With r2SCAN, we obtain for WNi6In (space group P-3m1, No. 164) a density of 11.21 g/cm^3, a decomposition energy ΔEd (compound minus competing phases) of 62 meV/atom, an atomisation energy per atom of 4.82 eV/atom and a N(EF) of 0.56 per eV per atom.
With r²SCAN+U, we obtain for GdAlTiO5 (space group P-1) a density of 5.52 g/cm^3 and a decomposition energy ΔEd (compound minus competing phases) of 30 meV/atom.
In the lab, CsI (Pm-3m) shows a density of 4.52 g/cm³ (CsCl structure, 295 K) and a cohesive energy of 534 kJ/mol, or 2.77 eV per atom (heats of formation). With r²SCAN+rVV10, we obtain for CsCl-type CsI (space group Pm-3m) a density of 4.62 g/cm^3, a decomposition energy ΔEd (compound minus competing phases) of -305 meV/atom and an atomisation energy per atom of 2.92 eV/atom.
With r2SCAN, we obtain for LiV6O7 (space group R-3m) a density of 5.25 g/cm^3, a decomposition energy ΔEd (compound minus competing phases) of 67 meV/atom, an atomisation energy per atom of 5.83 eV/atom and a N(EF) of 0.24 per eV per atom.
With r²SCAN+rVV10, we obtain for LiMg2Al9Sb8Te4 (space group I222) a density of 4.13 g/cm^3, a decomposition energy ΔEd (compound minus competing phases) of 44 meV/atom and an atomisation energy per atom of 3.40 eV/atom.
Calculations on KPtGa6 (space group P4/nbm, No. 125) with r2SCAN yield a density of 6.22 g/cm^3, a decomposition energy ΔEd (compound minus competing phases) of 153 meV/atom, an atomisation energy per atom of 3.16 eV/atom and a N(EF) of 0.42 per eV per atom.
With r²SCAN+rVV10, we obtain for NbPdSi (space group Pnma, No. 62) a density of 8.42 g/cm^3, a decomposition energy ΔEd (compound minus competing phases) of -21 meV/atom, an atomisation energy per atom of 6.07 eV/atom and a N(EF) of 0.55 per eV per atom.
With r2SCAN, we obtain for SrPb2Cd2S3F4 (space group P-4m2) a density of 6.10 g/cm^3 and an atomisation energy per atom of 3.87 eV/atom.
Calculations on Er2RhSi3 (space group Fmmm, No. 69) with r²SCAN+rVV10 yield a density of 7.77 g/cm^3, a decomposition energy ΔEd (compound minus competing phases) of 13 meV/atom and a N(EF) of 0.23 per eV per atom.
With r²SCAN+rVV10, we obtain for NaLi2Al3Sb2Te2Br2 (space group P3m1) a density of 3.76 g/cm^3, a decomposition energy ΔEd (compound minus competing phases) of 113 meV/atom, an atomisation energy per atom of 3.26 eV/atom and a N(EF) of 0.20 per eV per atom.
Calculations on Ti3NbC4 (space group Pm-3m) with r2SCAN yield a density of 5.66 g/cm^3, a decomposition energy ΔEd (compound minus competing phases) of 2 meV/atom, an atomisation energy per atom of 7.28 eV/atom and a N(EF) of 0.23 per eV per atom.
With r²SCAN+U, we obtain for Li2FeO2 (space group P4_2/nmc, No. 137) a density of 3.40 g/cm^3 and a decomposition energy ΔEd (compound minus competing phases) of 110 meV/atom.
Calculations on Na3Sr2SbO6 (space group Fddd, No. 70) with r2SCAN yield a density of 4.64 g/cm^3, a decomposition energy ΔEd (compound minus competing phases) of 7 meV/atom and an atomisation energy per atom of 4.40 eV/atom.
Calculations on Li8Sr8Mg2Ga8Al13SiN31 (space group P1) with r2SCAN yield a density of 4.25 g/cm^3 and an atomisation energy per atom of 4.64 eV/atom.
In experiments on WO3 (P21/c), the density is 7.27 g/cm³ (X-ray density). With r²SCAN+U, we obtain for WO3 (space group R3) a density of 5.68 g/cm^3 and a decomposition energy ΔEd (compound minus competing phases) of 29 meV/atom.
With r²SCAN+rVV10, we obtain for Li3Ir (space group P-6m2) a density of 5.87 g/cm^3, an atomisation energy per atom of 3.17 eV/atom and a N(EF) of 0.503 per eV per atom.
With r2SCAN, we obtain for Ti8Mo3N12 (space group C2/m, No. 12) a density of 6.15 g/cm^3, a decomposition energy ΔEd (compound minus competing phases) of 58 meV/atom, an atomisation energy per atom of 6.34 eV/atom and a N(EF) of 0.35 per eV per atom.
Calculations on Mg2RhSi (space group P6_3/mmc, No. 194) with r2SCAN yield a density of 4.48 g/cm^3, a decomposition energy ΔEd (compound minus competing phases) of -29 meV/atom, an atomisation energy per atom of 3.97 eV/atom and a N(EF) of 0.19 per eV per atom.
In experiments on MnO (Fm-3m), the cohesive energy is 918.8 kJ/mol, or 4.7614 eV per atom (atomization enthalpy from thermochemical formation enthalpies). In experiments on MnO (manganosite, Fm-3m), the density is 5.44 g/cm³. With r2SCAN, we obtain for wurtzite MnO a density of 4.58 g/cm^3, a decomposition energy ΔEd (compound minus competing phases) of 8 meV/atom and an atomisation energy per atom of 4.94 eV/atom.
With r²SCAN+rVV10, we obtain for Si2(CN2)N2 (space group Aea2, No. 41) a density of 2.25 g/cm^3, a decomposition energy ΔEd (compound minus competing phases) of 101 meV/atom and an atomisation energy per atom of 6.02 eV/atom.
With r²SCAN+rVV10, we obtain for Nb3Ge5As (space group C2, No. 5) a density of 8.22 g/cm^3, a decomposition energy ΔEd (compound minus competing phases) of 58 meV/atom, an atomisation energy per atom of 5.22 eV/atom and a N(EF) of 0.30 per eV per atom.
Calculations on TaNb11Si11B (space group Amm2) with r2SCAN yield a density of 7.02 g/cm^3, a decomposition energy ΔEd (compound minus competing phases) of 76 meV/atom, an atomisation energy per atom of 6.26 eV/atom and a N(EF) of 0.45 per eV per atom.
With r2SCAN, we obtain for TaMnCoAl (space group F-43m, No. 216) a density of 10.42 g/cm^3, a decomposition energy ΔEd (compound minus competing phases) of 59 meV/atom and an atomisation energy per atom of 5.19 eV/atom.
With r2SCAN, we obtain for GdCuGaGe24Si32P5 (space group P1) a density of 3.80 g/cm^3, a decomposition energy ΔEd (compound minus competing phases) of 106 meV/atom and an atomisation energy per atom of 4.22 eV/atom.